First-principles data

crystal & space group & system & theory & remark & result \\
\hline
CoTi (110) surface & #221 & thickness t = 16.6 Å & LDA & doubtful & D(E) averaged from about 0.2 eV below to about 0.2 eV above E$_F$ 1.134 states/eV per atom \\
silicon phosphide & - & 2D sheet & r²SCAN+D3(BJ) & - & conduction band minimum below the vacuum level 3.95 eV \\
molybdenum phosphide & #156 & neutral oxygen in an interstitial position ($\mathrm{O_{i}}$), P-rich chemical potentials, 36 atoms per supercell, biaxial ε$_∥$ = +1.2% in (0001) & AM05 & doubtful: it includes the strain energy of another functional's geometry & formation energy -0.11 eV \\
Al$_4$CuRu & #166 & - & PBEsol & - & E$_f$ -0.23 eV per atom \\